{"compound": "In2AlGa2As4Sb", "space_group": "Cm, no. 8", "method": "PET-OMat-S+D3(BJ) (machine-learned potential)", "bulk modulus [GPa]": 58}
{"compound": "Ba2LaNbO6", "space_group": "P21/c", "system": "neutral Nb-on-La antisite, 40-atom cell, from the pure elements", "method": "r2SCAN", "formation enthalpy [eV]": 3.10}
{"compound": "Cr2Cu2SbS6", "space_group": "C2/m, no. 12", "method": "r2SCAN", "bulk modulus [GPa]": 61}
{"compound": "TaSe2", "space_group": "P-6m2", "system": "Sb substituting for Se (site 3 of 4), 1 in 24", "method": "LDA", "average DOS within approximately ±0.4 eV of the Fermi level [states/eV per atom]": 0.695}
{"compound": "MoCu2Al6", "space_group": "P-3m1, no. 164", "system": "neutral Cu_Mo center, simulation box of 36 atoms", "method": "PBEsol", "average DOS within approximately ±0.4 eV of the Fermi level [states/eV per atom]": 0.392}
{"compound": "Ge5SSe3Te", "space_group": "R3m, no. 160", "system": "(11-20) face, 5.9 Å thick layer", "method": "HSE06", "VBM depth below vacuum [eV]": 5.35}
{"compound": "TiTe2 (titanium(IV) telluride)", "space_group": "P63mc, no. 186", "method": "r²SCAN+D3(BJ)", "average DOS within approximately ±0.4 eV of the Fermi level [states/eV per atom]": 0.434}
{"compound": "B2 LuCd", "method": "vdW-DF-cx", "average DOS within approximately ±0.2 eV of the Fermi level [states/eV per atom]": 0.803, "⟨v_F⟩ [10⁵ m/s]": 4.653}